Crystal  Case  Method  Remark  Result
O/TiN(111) (1 ML in bulk-continuation N sites, 1/3 of the O present as OH)  surface Ti atom (bonded to 3 O, and to F of the adsorbate; 0.6 Å above the adsorbate-free surface's top heavy atom) beside adsorbed atomic F, adsorbate coverage of 1.08 per nm²  r2SCAN ΔSCF on r2SCAN+rVV10 geometries  its lab check passed, but had no case like this; an idealized termination; a bond of the surface opens  Ti 2p3/2 chemical shift referenced to the substrate's own Ti 2p3/2 line 1.26 eV; initial-state contribution to the Ti 2p3/2 core-level shift relative to the substrate peak 1.60 eV; relaxation contribution to the Ti 2p3/2 chemical shift with respect to the substrate peak -0.34 eV
bare C54-phase TiSi₂(001)  surface Ti atom (bonded to 8 Si, and to Cl and Hf of the adsorbate; level with the adsorbate-free surface's top heavy atom; one of 2 alike) beside intact adsorbed HfCl4, adsorbate coverage of 0.64 per nm²  PBEsol ΔSCF on r2SCAN+rVV10 geometries  its lab check passed, but had no case like this; the thin slab distorts; the surface is metastable, as it has a lower form; partly dissociated, with a bond stretched by over 18%  Ti 2p3/2 chemical shift referenced to the substrate's own Ti 2p3/2 line 0.56 eV
hydroxylated anatase TiO2(001), with 4.7 terminal OH per nm²  surface Ti atom (bonded to 5 O, and to Cl of the adsorbate; 1.6 Å below the adsorbate-free surface's top heavy atom) beside the adsorbed product of the step O-H* + TiCl4 → O-TiCl3* + HCl, coverage 0.78 per nm²  r2SCAN ΔSCF on r2SCAN+rVV10 geometries  its lab check passed, but had no case like this; the real surface's full reconstruction is left out; the product may have lower forms; less sure for a transition metal in a compound  Ti 2p3/2 chemical shift referenced to the substrate's own Ti 2p3/2 line -0.06 eV; initial-state contribution to the Ti 2p3/2 core-level shift relative to the substrate peak -0.10 eV; relaxation contribution to the Ti 2p3/2 chemical shift with respect to the substrate peak 0.04 eV